{"compound": "Co2PaO6", "space_group": "P-31m", "method": "r²SCAN+U", "Co-site μ_spin magnitude (incl. SOC) [μ_B]": 0.29}
{"compound": "TlNi2IrO6", "space_group": "R3", "method": "r²SCAN+U", "nearest-neighbour Ir–O distance [Å]": 1.96, "nearest-neighbour Ni–O distance [Å]": 2.01, "nearest-neighbour Tl–O distance [Å]": 2.18}
{"compound": "Mg3Cu2", "space_group": "P-3m1", "method": "r²SCAN", "reflectance at a wavelength of 450 nm [%]": 68, "reflectance at a wavelength of 550 nm [%]": 70, "reflectance at a wavelength of 633 nm [%]": 71, "reflectance at a wavelength of 650 nm [%]": 72}
{"compound": "LaCu9Zn3", "space_group": "C2/m", "method": "r²SCAN", "Fermi-level DOS projected onto La 5d orbitals (per eV per La atom)": 1.43, "Fermi-level DOS projected onto La 4f orbitals (per eV per La atom)": 0.076, "Fermi-level DOS projected onto Cu 3d orbitals (per eV per Cu atom)": 0.12, "Fermi-level DOS projected onto Zn 3d orbitals (per eV per Zn atom)": 0.013}
{"compound": "WP4O12", "space_group": "C2/m", "method": "HSE", "largest unsigned sphere-projected magnetic moment among tungsten sites [μ_B]": 0.93}
{"compound": "NbOF3", "space_group": "P42/mnm", "method": "r²SCAN+rVV10", "calculated min. direct gap [eV]": 4.02}
{"compound": "Y2MgAu3", "space_group": "P-3m1", "method": "r²SCAN", "average Bader volume of Y [Å3]": 14.9, "average Bader volume of Mg [Å3]": 6.9, "average Bader volume of Au [Å3]": 30.7}
{"compound": "TaCoIrAl", "space_group": "F-43m", "method": "r²SCAN", "Curie point Tc [K]": 161, "mean-field transition temperature TMF [K]": 196, "Weiss temperature θW [K]": 196, "width of the magnon spectrum [meV]": 85, "spin wave stiffness D [meV Å²]": 206, "micromagnetic exchange stiffness [pJ/m]": 2.9}
{"compound": "lanthanum chromium borate", "space_group": "R32", "method": "HSE", "largest unsigned sphere-projected magnetic moment among chromium sites [μ_B]": 2.45}
{"compound": "Sc5Te4", "space_group": "I4/m", "method": "r²SCAN+rVV10", "ρλ along the worst axis [×10⁻¹⁶ Ω m²]": 40.2, "spin polarisation of the current [%]": 47}
{"compound": "Y2AgP2O", "space_group": "C2/m", "method": "r²SCAN", "energy above the convex hull [meV per atom]": 92, "atomisation energy per atom [eV atom⁻¹]": 5.28, "ρ [g cm⁻³]": 5.39}
{"compound": "CoPt6Ga", "space_group": "P4/mmm", "method": "r²SCAN", "occupation n_3d per Co atom": 7.5, "barycentre of the filled part of the Co 3d band referenced to the Fermi energy [eV]": -3.10, "occupation n_5d per Pt atom": 8.9, "barycentre of the filled part of the Pt 5d band referenced to the Fermi energy [eV]": -3.56, "occupation n_4s per Ga atom": 1.3, "barycentre of the filled part of the Ga 4s band referenced to the Fermi energy [eV]": -7.05}
{"compound": "CaPdTe", "space_group": "P63/mmc", "method": "r²SCAN", "shear modulus G [GPa]": 21.8, "modulus of elasticity [GPa]": 58.8, "Poisson's ratio": 0.35, "ρ [g cm⁻³]": 6.29, "bulk modulus [GPa]": 56.9, "elastic anisotropy index Aᵁ": 0.97}
{"compound": "Sr3Ir4Al4", "space_group": "I-43m", "method": "r²SCAN", "absorptive part of the interband relative permittivity at 3 eV": 4.0, "absorptive part of the interband relative permittivity at 5 eV": 6.6}
{"compound": "dihafnium sulfide", "space_group": "P-3m1", "method": "r²SCAN", "volume-normalized absorption cross section of a small nanosphere in water (400–700 nm) [μm²/μm³]": 13, "volume-normalized absorption cross section of a small nanosphere in water (700–1350 nm) [μm²/μm³]": 5.0}
{"compound": "Rh2CoSn", "space_group": "I4/mmm", "method": "r²SCAN", "Fermi-level DOS projected onto Rh 4d orbitals (per eV per Rh atom)": 0.42, "Fermi-level DOS projected onto Co 3d orbitals (per eV per Co atom)": 0.23, "Fermi-level DOS projected onto Sn 5s orbitals (per eV per Sn atom)": 0.016, "Fermi-level DOS projected onto Sn 5p orbitals (per eV per Sn atom)": 0.19}